Simulation summary

BEEF-vdW on rescaled rev-vdW-DF2 geometries gives Mo substituting for one Si atom in the topmost atomic layer of Si-terminated C54 TiSi2(111) (axis convention a < b < c) (remark: the same calculation in rev-vdW-DF2 missed its lab check on pure metals; the clean surface is partly reconstructed) a substitution energy (Mo taken from solid Mo, Si returned to solid Si) of 1.72 eV and a segregation energy (from the like site 4.4 Å deep, negative if this site is favored) of 0.09 eV.

RPBE on rescaled rev-vdW-DF2 geometries predicts that substitutional Ag at a top-layer Si site of the Si-terminated tetragonal MoSi2(112) surface (remark: the same calculation in rev-vdW-DF2 missed its lab check on pure metals) has a substitution energy (Ag taken from solid Ag, Si returned to solid Si) of 0.54 eV and a segregation energy (from the like site 4.4 Å deep, negative if this site is favored) of -2.52 eV.

rev-vdW-DF2 predicts that P substituting for one Ni atom at a depth of 1.6 Å in Ni/Si-terminated NiSi(010) (shortest axis b, longest axis c, phosphorus relaxes out of the lattice site) (remark: this method missed its lab check on pure metals; a host atom moved far off its site; metastable, as the impurity lies over 1 eV lower away from the site) has a substitution energy (P taken from gaseous PH3 minus 3/2 H2, Ni returned to ferromagnetic solid Ni) of 1.51 eV and a segregation energy (from the like site 5.0 Å deep, negative if this site is favored) of -1.09 eV.

BEEF-vdW on rescaled rev-vdW-DF2 geometries predicts that one O atom filling a single Co vacancy 4.1 Å beneath the Al/Co-terminated (110) facet of CoAl (O displaced from the lattice site after relaxation) (remark: the same calculation in rev-vdW-DF2 missed its lab check on pure metals) has a substitution energy (O taken from gaseous H2O minus H2, Co returned to ferromagnetic solid Co) of 1.97 eV.

rev-vdW-DF2 gives Br in place of one Ru atom in the top plane of the Ru(10-11) surface (Br relaxes off the site) (remark: this method missed its lab check on pure metals) a substitution energy (Br taken from gaseous HBr minus ½ H2, Ru returned to solid Ru) of -1.11 eV and a segregation energy (from the like site 4.4 Å deep, negative if this site is favored) of -5.24 eV.

RPBE on rescaled rev-vdW-DF2 geometries gives one Hf atom in Pd(111) (substitutional site, top surface layer) (remark: the same calculation in rev-vdW-DF2 missed its lab check on pure metals) a substitution energy (Hf taken from solid Hf, Pd returned to solid Pd) of -3.37 eV and a segregation energy (from the like site 4.5 Å deep, negative if this site is favored) of 0.70 eV.

r2SCAN predicts that substitutional Pd on the Ta site in amorphous TaN (averaged over sites) (remark: not checked against measurements; a learned potential made the glass) has a substitution energy (against bulk Pd and bulk Ta) of 2.27 eV.

BEEF-vdW on rescaled rev-vdW-DF2 geometries gives C substituting for one Co atom at a depth of 3.8 Å in Co/Si-terminated CoSi2(110) (remark: the same calculation in rev-vdW-DF2 missed its lab check on pure metals) a substitution energy (C taken from gaseous CH4 minus 2 H2, Co returned to ferromagnetic solid Co) of 4.26 eV.

BEEF-vdW on rescaled rev-vdW-DF2 geometries predicts that N_Si in TiSi(210) (top surface layer, Si/Ti-terminated) (axes b < c < a) (remark: the same calculation in rev-vdW-DF2 missed its lab check on pure metals) has a substitution energy (N taken from gaseous NH3 minus 3/2 H2, Si returned to solid Si) of 0.76 eV and a segregation energy (from the like site 5.0 Å deep, negative if this site is favored) of -0.85 eV.

rev-vdW-DF2 gives one Sn atom filling a single Rh vacancy 0.2 Å beneath the Al/Rh-terminated (110) facet of RhAl (Sn displaced from the lattice site after relaxation) (remark: this method missed its lab check on pure metals) a substitution energy (Sn taken from solid α-Sn, Rh returned to solid Rh) of 1.16 eV and a segregation energy (from the like site 4.3 Å deep, negative if this site is favored) of -3.28 eV.

r2SCAN+rVV10 on rescaled rev-vdW-DF2 geometries predicts that Si in place of one Al atom 2.7 Å below the Al-terminated γ-TiAl(110) surface (indices of the four-atom cell) (remark: the same calculation in rev-vdW-DF2 missed its lab check on pure metals; the slab may have a lower magnetic state) has a substitution energy (Si taken from solid Si, Al returned to solid Al) of -0.29 eV and a segregation energy (from the like site 5.5 Å deep, negative if this site is favored) of 0.08 eV.

rev-vdW-DF2 predicts that one Ta atom in Nb(110) (substitutional site, top surface layer) (remark: this method missed its lab check on pure metals) has a substitution energy (Ta taken from solid Ta, Nb returned to solid Nb) of 0.15 eV and a segregation energy (from the like site 4.6 Å deep, negative if this site is favored) of 0.17 eV.

RPBE on rescaled rev-vdW-DF2 geometries predicts that Ru occupying a single Si vacancy 0.6 Å below the δ-Ni2Si(100) surface with Ni termination (axis convention b < a < c) (remark: the same calculation in rev-vdW-DF2 missed its lab check on pure metals; the clean slab may be magnetic) has a substitution energy (Ru taken from solid Ru, Si returned to solid Si) of 2.72 eV.

RPBE on rescaled rev-vdW-DF2 geometries gives substitutional Ru at the Pt site 4.0 Å below the Si-terminated PtSi(011) surface (axis convention b < a < c) (remark: the same calculation in rev-vdW-DF2 missed its lab check on pure metals) a substitution energy (Ru taken from solid Ru, Pt returned to solid Pt) of -0.16 eV.

BEEF-vdW on rescaled rev-vdW-DF2 geometries predicts that Zn in place of one Ta atom 1.2 Å below the Si-terminated TaSi2(10-12) surface (remark: the same calculation in rev-vdW-DF2 missed its lab check on pure metals) has a substitution energy (Zn taken from solid Zn, Ta returned to solid Ta) of 1.71 eV and a segregation energy (from the like site 4.2 Å deep, negative if this site is favored) of -2.04 eV.

rev-vdW-DF2 gives Mg in place of one Ni atom 4.2 Å below the Al/Ni-terminated NiAl(110) surface (remark: this method missed its lab check on pure metals) a substitution energy (Mg taken from solid Mg, Ni returned to ferromagnetic solid Ni) of 2.10 eV.

RPBE on rescaled rev-vdW-DF2 geometries predicts that aluminum incorporated at one Si lattice site 3.2 Å beneath the Mo3Si(110) surface (Si-terminated) (remark: the same calculation in rev-vdW-DF2 missed its lab check on pure metals) has a substitution energy (Al taken from solid Al, Si returned to solid Si) of 0.24 eV.

r2SCAN+rVV10 on rescaled rev-vdW-DF2 geometries gives Br in place of one Al atom 4.4 Å below the Al/Ir-terminated IrAl(110) surface (remark: the same calculation in rev-vdW-DF2 missed its lab check on pure metals) a substitution energy (Br taken from gaseous HBr minus ½ H2, Al returned to solid Al) of 8.01 eV.

r2SCAN+rVV10 on rescaled rev-vdW-DF2 geometries gives one F atom filling a single Cu vacancy 1.0 Å beneath the Al-terminated (001) facet of CuAl2 (θ) (F displaced from the lattice site after relaxation) (remark: the same calculation in rev-vdW-DF2 missed its lab check on pure metals) a substitution energy (F taken from gaseous HF minus ½ H2, Cu returned to solid Cu) of -0.69 eV and a segregation energy (from the like site 3.5 Å deep, negative if this site is favored) of -1.57 eV.

r2SCAN+rVV10 on rescaled rev-vdW-DF2 geometries predicts that substitutional Ta at the Ir site 0.6 Å below the Si-terminated IrSi(011) surface (axis convention b < a < c) (remark: the same calculation in rev-vdW-DF2 missed its lab check on pure metals) has a substitution energy (Ta taken from solid Ta, Ir returned to solid Ir) of 1.38 eV and a segregation energy (from the like site 3.5 Å deep, negative if this site is favored) of 0.60 eV.

RPBE on r2SCAN geometries gives substitutional Ag on the Ta site in amorphous Ta75Si25 (averaged over sites) (remark: not checked against measurements; a learned potential made the glass) a substitution energy (against bulk Ag and bulk Ta) of 1.25 eV.

r2SCAN+rVV10 on rescaled rev-vdW-DF2 geometries predicts that Ta substituting for one W atom at a depth of 1.5 Å in W(100) (remark: the same calculation in rev-vdW-DF2 missed its lab check on pure metals) has a substitution energy (Ta taken from solid Ta, W returned to solid W) of -0.29 eV and a segregation energy (from the like site 4.6 Å deep, negative if this site is favored) of 0.01 eV.

RPBE on rescaled rev-vdW-DF2 geometries gives one Mo atom filling a single Sc vacancy 2.6 Å beneath the Al/Sc-terminated (111) facet of Al3Sc (remark: the same calculation in rev-vdW-DF2 missed its lab check on pure metals; run without spin, though it may be magnetic) a substitution energy (Mo taken from solid Mo, Sc returned to solid Sc) of 0.89 eV and a segregation energy (from the like site 4.9 Å deep, negative if this site is favored) of -0.43 eV.

r2SCAN+rVV10 on rescaled rev-vdW-DF2 geometries gives one C atom in Rh(111) (substitutional site, top surface layer) (C displaced from the lattice site after relaxation) (remark: the same calculation in rev-vdW-DF2 missed its lab check on pure metals; the slab may have a lower magnetic state; metastable, as the impurity lies lower away from the site) a substitution energy (C taken from gaseous CH4 minus 2 H2, Rh returned to solid Rh) of 2.93 eV and a segregation energy (from the like site 4.3 Å deep, negative if this site is favored) of -0.94 eV.

RPBE on rescaled rev-vdW-DF2 geometries predicts that Cu substituting for one Mo atom at a depth of 2.1 Å in Mo(110) (remark: the same calculation in rev-vdW-DF2 missed its lab check on pure metals) has a substitution energy (Cu taken from solid Cu, Mo returned to solid Mo) of 1.11 eV and a segregation energy (from the like site 4.4 Å deep, negative if this site is favored) of 0.05 eV.

RPBE on rescaled rev-vdW-DF2 geometries gives Si substituting for one Co atom at a depth of 0.1 Å in Co/Si-terminated CoSi(100) (remark: the same calculation in rev-vdW-DF2 missed its lab check on pure metals; the clean slab may be magnetic; run without spin, though it may be magnetic) a substitution energy (Si taken from solid Si, Co returned to ferromagnetic solid Co) of 0.58 eV.

BEEF-vdW on rescaled rev-vdW-DF2 geometries predicts that platinum incorporated at one Si lattice site 4.1 Å beneath the NbSi2(10-12) surface (Si-terminated) (remark: the same calculation in rev-vdW-DF2 missed its lab check on pure metals) has a substitution energy (Pt taken from solid Pt, Si returned to solid Si) of 1.21 eV.

BEEF-vdW on rescaled rev-vdW-DF2 geometries gives C in place of one Ti atom 4.0 Å below the Al-terminated Al3Ti(110) surface (C relaxes off the site) (remark: the same calculation in rev-vdW-DF2 missed its lab check on pure metals) a substitution energy (C taken from gaseous CH4 minus 2 H2, Ti returned to solid Ti) of 4.45 eV.

r2SCAN+rVV10 on rescaled rev-vdW-DF2 geometries predicts that Ru in place of one Co atom 4.0 Å below the ferromagnetic Co(0001) surface (remark: the same calculation in rev-vdW-DF2 missed its lab check on pure metals) has a substitution energy (Ru taken from solid Ru, Co returned to ferromagnetic solid Co) of 0.65 eV.

rev-vdW-DF2 gives a single Mg-for-W substitution 5.1 Å under the terminating Si plane of tetragonal WSi2(112) (remark: this method missed its lab check on pure metals) a substitution energy (Mg taken from solid Mg, W returned to solid W) of 2.17 eV.

BEEF-vdW on rescaled rev-vdW-DF2 geometries predicts that Cl in place of one N atom in the top plane of the TiN(100) surface (Cl displaced from the lattice site after relaxation) (remark: the same calculation in rev-vdW-DF2 missed its lab check on pure metals; run without spin, though it may be magnetic) has a substitution energy (Cl taken from gaseous HCl minus ½ H2, N returned to gaseous NH3 minus 3/2 H2) of -0.29 eV and a segregation energy (from the like site 4.3 Å deep, negative if this site is favored) of -4.65 eV.

r2SCAN+rVV10 on rescaled rev-vdW-DF2 geometries predicts that Ru in place of one Ti atom 0.2 Å below the Si/Ti-terminated Ti5Si3(0001) surface (remark: the same calculation in rev-vdW-DF2 missed its lab check on pure metals; the slab may have a lower magnetic state) has a substitution energy (Ru taken from solid Ru, Ti returned to solid Ti) of -0.03 eV and a segregation energy (from the like site 5.1 Å deep, negative if this site is favored) of -0.78 eV.